DFT results

According to HISS, rhombohedral CdHgZn<sub>2</sub>Te<sub>4</sub> (space group R3m, no. 160) has a calculated lowest direct bandgap of 1.376 eV. According to HSE06, monoclinic YInSe<sub>3</sub> (space group P2<sub>1</sub>/m, no. 11) has a calculated lowest direct bandgap of 2.222 eV and a m<sub>h</sub>* (harmonic average over directions) of 0.444 m_0. According to HSEsol, ZnSnP2 (space group P-4m2) has a calculated lowest direct bandgap of 1.288 eV. Experiment gives ZnSnP2 (chalcopyrite, I-42d) a band gap of 1.45 eV. According to HSE06, monoclinic Ca<sub>2</sub>MgN<sub>2</sub> (space group C2/m, no. 12) (under biaxial strain of +1% in the (001) plane) has a calculated lowest direct bandgap of 1.155 eV, an E<sub>strain</sub> of 1.693 meV/atom and an average in-plane normal stress (+ tensile, − compressive) of 1.525 GPa.